| formula | case | functional | remark | result |
|---|---|---|---|---|
| W native oxide, modeled as a-WO3 with 4.1 OH/nm² | reaction BuSH → SBu* + H* (by S-H scission; BuSH = butanethiol), cell footprint 1.46 nm² | rev-vdW-DF2//r2SCAN+rVV10 | r2SCAN+rVV10 missed its lab check on barriers; one patch of a glass that a learned potential made | activation barrier relative to the adsorbed state 1.17 eV; TS energy relative to separated reactants 0.34 eV |
| a-SiO2 slab with 4.1 surface OH per nm² | reaction Ru(C6H6)(chd) → Ru(C6H6)* + chd (with further changes of bonds; Ru(C6H6)(chd) = (benzene)(1,3-cyclohexadiene)ruthenium), cell footprint 1.45 nm² | rev-vdW-DF2//r2SCAN+rVV10 | r2SCAN+rVV10 missed its lab check on barriers; a lower path may exist; one patch of a glass that a learned potential made; other bonds change too; the products lie above the transition state; the slab has a lower form | activation barrier relative to the adsorbed state 1.69 eV; TS energy relative to separated reactants 0.73 eV |
| otherwise clean Si(001)-2×1, with its top layer of Ge | reaction GeH2* → Ge* + H2(g) (elimination from an adsorbed fragment; the group's H leaves with one of its own H atoms) bridging the two atoms of one dimer (Ge and Ge), 2.36 nm² cell | rev-vdW-DF2//r2SCAN+rVV10 | not checked against measurements; the surface rearranged as it relaxed | activation barrier 0.90 eV; E_a,rev (from adsorbed products) 0.67 eV |
| Si(111), with one OH on each top Si atom | reaction O-H* + HfCl4 → O-HfCl3* + HCl (first ligand exchange), 1.15 nm² cell | rev-vdW-DF2//r2SCAN+rVV10 | r2SCAN+rVV10 missed its lab check on barriers; the saddle covers only part of the step | E_a from the adsorbed state 0.29 eV; transition state energy with respect to the isolated reactants -0.68 eV; reverse activation energy from an intermediate 0.39 eV; overall reaction barrier, maximum energy rise from any state to a subsequent state, including product desorption 0.29 eV |
| hydroxylated m-HfO2(-111) (2.3 terminal OH nm⁻², 2.3 bridging OH nm⁻²) | reaction O-H* + SiMe3(OMe) → O-SiMe3* + MeOH (first ligand exchange), cell cross-section 1.31 nm² parallel to the surface | HSE06-D3(BJ)//r2SCAN+rVV10 | r2SCAN+rVV10 missed its lab check on barriers; the barrier may be largely the molecule's release from another site; the saddle covers only part of the step | E_a from the adsorbed state 0.86 eV; transition state energy with respect to the isolated reactants -0.55 eV; E_a,rev (from adsorbed products) 0.70 eV; overall reaction barrier, maximum energy rise from any state to a subsequent state, including product desorption 1.26 eV |
| clean Cu(111) slab | etch step SF6(g) → F (on 2 Cu) + F (on 3 Cu) + SF4 (on 1 Cu), where the SF4 is held only through its F, with no bond from its S to the surface (SF6 breaking its S-F bond), simulation cell with a 0.88 nm² cross-section parallel to the surface | RPBE//r2SCAN+rVV10 | not checked against measurements; a structure isn't fully relaxed | E_a from the adsorbed state 0.57 eV; TS energy relative to separated reactants 0.74 eV; reverse barrier 1.81 eV; overall barrier (largest rise from any state to a later one) 0.74 eV |
| Rh(111) + 4.0 F nm⁻² (terrace) | etch step *RhF + *F → RhF2(g) (the Rh is an adatom, and takes F from the terrace), simulation cell with a 0.99 nm² cross-section parallel to the surface | RPBE//r2SCAN+rVV10 | not checked against measurements; its electronic state is in doubt; r2SCAN+rVV10's magnetism here may be an artefact; the saddle may be that of another motion | activation barrier 0.13 eV; reverse activation barrier relative to the adsorbed products 0.32 eV |
| otherwise bare InN(10-10) | reaction Mg(C5H5)2(g) + NH2* → NH(MgC5H5)* + C5H6(g) (exchange with a surface group; the two bonds swap partners) at a surface In atom, neighbouring N site occupied by H, cell area 1.61 nm² | HSE06-D3(BJ)//r2SCAN+rVV10 | not checked against measurements; a higher saddle may lie on the way; a lower path may exist; the saddle covers only a later part of the step; the surface rearranged as it relaxed | barrier height with respect to the start of the path 2.60 eV; transition state energy with respect to the isolated reactants -0.33 eV; E_a,rev (from adsorbed products) 1.41 eV |
| bare TiN(100) | reaction [C5H4N]* + Ru(EtCp)(dmpd) → dmpd* + [C5H4N]Ru(EtCp)* (Ru(EtCp)(dmpd) = (2,4-dimethylpentadienyl)(ethylcyclopentadienyl)ruthenium) at a full inhibitor layer of pyridine (bound by pyridine → C5H4N* + ½ H2; 4.5 per nm²), less one molecule per cell,, 1.78 nm² cell | rev-vdW-DF2//r2SCAN+rVV10 | not checked against measurements; a structure isn't fully relaxed; from a constrained structure, not a true saddle; its electronic state is in doubt | activation barrier relative to the adsorbed state 6.92 eV |
| (0001)-oriented 4H-SiC whose topmost Si atoms each carry one chemisorbed H | reaction Si-H* + MoOCl4 → Si-(MoOCl4·H)*, cell footprint 0.98 nm² | optB88-vdW//r2SCAN+rVV10 | r2SCAN+rVV10 missed its lab check on barriers; an electron probably moves on adsorption; on the hexagonally stacked one of this polytype's two terraces | activation barrier relative to the adsorbed state 1.60 eV |
| (2×2)-O/Ru(0001) with 1/4 ML of O at hcp sites | reaction aniline → C6H7N* (in which its C bonds to the surface's O), cell footprint 1.01 nm² | optB88-vdW//r2SCAN+rVV10 | r2SCAN+rVV10 missed its lab check on barriers | activation barrier relative to the adsorbed state 1.23 eV; TS energy relative to separated reactants -0.41 eV |
| a-Al2O3 slab with 7.2 surface OH per nm² | reaction FC6H4NH2 → C6H5FN* + H* (by N-H scission), cell footprint 1.11 nm² | r2SCAN+rVV10 | this method missed its lab check on barriers; one patch of a glass that a learned potential made; the slab has a lower form | activation barrier relative to the adsorbed state 1.26 eV; TS energy relative to separated reactants -0.19 eV |
| hydroxylated ZrO2(-111) in the monoclinic phase, with 4.5 bridging OH/nm² | reaction HfCp2Me2 → Hf(C5H5)2Me* + Me* (HfCp2Me2 = bis(cyclopentadienyl)dimethylhafnium), cell footprint 1.33 nm² | HSE06-D3(BJ)//r2SCAN+rVV10 | r2SCAN+rVV10 missed its lab check on barriers; a lower path may exist; includes a rearrangement of the surface | activation barrier relative to the adsorbed state 0.60 eV |
| a-Ta2O5 (4.7 OH/nm²) bearing O-MoO2Cl* from O-H* + MoO2Cl2 → O-MoO2Cl* + HCl | reaction MoO2Cl* + H2 → MoHOCl(OH)*, cell footprint 1.27 nm² | rev-vdW-DF2//r2SCAN+rVV10 | not checked against measurements; one patch of a glass that a learned potential made; the adsorbed and transition states count from slightly different forms of the surface; the precursor's own reaction is doubtful; the reference surface relaxed to a lower form; the slab has a lower form | activation barrier relative to the adsorbed state 1.56 eV |
| bare Mo(110) | reaction [CH3O3S]* + MoCl5 → Cl* + [CH3O3S]MoCl4* at a full inhibitor layer of methanesulfonic acid (bound by MeSO3H → CH3SO3* + ½ H2; 5.9 per nm²), 1.54 nm² cell | r2SCAN+rVV10 | not checked against measurements; from a constrained structure, not a true saddle; includes a rearrangement of the surface; the adsorbed precursor is ionized, so this holds only at about one per cell; the top may be a constrained point on the way into the layer | activation barrier relative to the adsorbed state 1.01 eV |
| Pt(111) + 5.6 Cl nm⁻² (terrace) | etch step *PtCl + *Cl → PtCl2(g) (the Pt is an adatom, and takes Cl from the terrace), simulation cell with a 1.07 nm² cross-section parallel to the surface | r2SCAN+rVV10 | not checked against measurements; its electronic state is in doubt; the saddle may be that of another motion | activation barrier 0.08 eV; reverse activation barrier relative to the adsorbed products 0.21 eV |
| β-Si3N4(0001) with 6.0 NH2 and 6.0 NH per nm² | reaction N-H* + Hf(NEtMe)4 → N-Hf(NEtMe)3* + HNEtMe (first ligand exchange), 1.50 nm² cell | HSE06-D3(BJ)//r2SCAN+rVV10 | r2SCAN+rVV10 missed its lab check on barriers | E_a from the adsorbed state 0.87 eV; transition state energy with respect to the isolated reactants -0.17 eV; E_a,rev (from adsorbed products) 0.38 eV |
| otherwise hydrogen-terminated Ge(001) 2x1 surface | reaction SiHCl3(g) → SiCl3* + H* (dissociative adsorption) at the two atoms of one dimer (bare Ge and bare Ge), cell cross-section 2.56 nm² parallel to the surface | HSE06-D3(BJ)//r2SCAN+rVV10 | r2SCAN+rVV10 missed its lab check on barriers | E_a from the adsorbed state 0.59 eV; transition state energy with respect to the isolated reactants 0.02 eV; reverse barrier 2.11 eV; overall energy barrier (largest rise from any state to a later one) 0.59 eV |
| clean iridium (111) surface | reaction MoO2Cl2 → MoOCl2* + O* (dissociative adsorption), cell cross-section 1.02 nm² parallel to the surface | RPBE//r2SCAN+rVV10 | r2SCAN+rVV10 missed its lab check on barriers; a lower path may exist | E_a from the adsorbed state 0.15 eV; transition state energy with respect to the isolated reactants 0.83 eV; reverse barrier 0.32 eV; overall energy barrier (largest rise from any state to a later one) 0.83 eV |
| a-Si2N2O slab carrying 1.7 NH2, 3.4 OH and 3.4 NH per nm² of surface | etch step (*NH)2(*O)SiF + HF(g) → (*NH)2SiF2 + *OH (HF breaking the Si-O back bond), Si–F = 1.59 Å, Si–O = 1.64 Å and Si–N = 1.69/1.71 Å at the reacting Si before scission of its 1.64 Å bond, 1.18 nm² supercell | r2SCAN+rVV10 | this method missed its lab check on barriers; its edge-sharing tetrahedra may be unusually reactive; one patch of a glass that a learned potential made; one site of one small amorphous model; the surface is metastable, as it has a lower form | E_a (from the adsorbed state) 1.33 eV; barrier height relative to the separated reactants 0.85 eV; reverse barrier 1.61 eV |
| six-coordinate site of α-AlF3(01-12) | ligand transfer F* + BCl3 → Cl* + BFCl2, which hands Cl to a top Al atom (originally bonded to 6 F; already with 2 Cl in place of as many F), simulation cell with a 1.92 nm² cross-section parallel to the surface | ωB97M-V//r2SCAN+rVV10 | r2SCAN+rVV10 missed its lab check on barriers; a higher saddle may lie on the way; the barrier may be largely the molecule's release from another site | E_a from the adsorbed state 2.78 eV; TS energy relative to separated reactants 1.67 eV; reverse activation barrier relative to the adsorbed products 0.15 eV |
| H:GaP(001)-2×2 | reaction AsH3(g) + H* → AsH2* + H2(g) (exchange with a surface group; the molecule's H atom bonds to the surface group's H atom, and the rest of the molecule stays on the surface) at a surface P atom, one H per dimer, 1.18 nm² cell | RPBE//r2SCAN+rVV10 | not checked against measurements | E_a from the adsorbed state 1.35 eV; transition state energy with respect to the isolated reactants 1.52 eV; E_a,rev (from adsorbed products) 0.91 eV; overall reaction barrier, maximum energy rise from any state to a subsequent state, including product desorption 1.52 eV |
| GaAs(110), with one OH on each top Ga and one H on each top As | etch step *Ga + *OH + HF(g) + HF(g) → *Ga-F + HF(g) + H2O(g) (HF turning OH into H2O, with a second HF as the proton's relay), simulation cell with a 1.35 nm² cross-section parallel to the surface | rev-vdW-DF2//r2SCAN+rVV10 | not checked against measurements; the surface is metastable, as it has a lower form | E_a from the adsorbed state 0.15 eV; TS energy relative to separated reactants -1.25 eV; reverse activation barrier relative to the adsorbed products 0.19 eV; overall activation energy with desorption included, taken as the largest climb from any state to a later one 1.06 eV |